Calculated properties

SrTa$_{2}$O$_{6}$ (strontium metatantalate) in Pnma / HSE06 / calculated energy gap: 4.8 eV [observed: band gap 4.4 eV (orthorhombic)]
K$_{2}$CoCr$_{4}$O$_{14}$·2H$_{2}$O in P$\bar{1}$ / r²SCAN+rVV10 (remark: the magnetic order is undecided) / magnetization M: 0.1 μB/atom
Nd$_{2}$CuSn$_{6}$ in Cmmm, (041) facet / r2SCAN / surface formation energy: 0.8 J m⁻²
Pd$_{5}$SnSe$_{2}$ in I4/mmm / r2SCAN / mean atomic volume: 19 A^3/atom
TiS$_{2}$ (titanium disulfide) in R$\bar{3}$m, Zn interstitial (Zn$_{i}$) / the study of a defect (r²SCAN+rVV10, against HSE06's band edges) / defect formation energy E$_{f}$ (E$_{F}$ at midgap, most favorable chemical potentials): 0.70 eV / interstitial formation energy at mid-gap (elemental reference): -1.04 eV
La$_{4}$MgTi$_{3}$O$_{12}$ in P$\bar{1}$ / r2SCAN / mean atomic volume: 12 A^3/atom
NdZn$_{11}$ in I4$_{1}$/amd / RPBE (remark: relaxed again to a volume 8% larger than its try's) / RPBE adsorption energy of H: -0.004 eV / RPBE E$_{ad}$(CO): -0.55 eV / ΔE_H* − ΔE_CO* from RPBE: 0.55 eV
YCuSi in P6$_{3}$/mmc / PBEsol / bulk modulus B$_{0}$: 104 GPa